## Ag1 Ba1 In1 in P-6m2, #187
r2SCAN results
calculated band gap Eg: 0.00 eV